{"formula": "tetragonal Mn2FeZnN", "sg": "No. 123", "xc": "r2SCAN", "modulus of rigidity (G) [GPa]": 80, "Young's modulus [GPa]": 202}
{"formula": "Ti4GeSi7", "sg": "I212121", "xc": "r2SCAN", "modulus of rigidity (G) [GPa]": 119, "Young's modulus [GPa]": 281}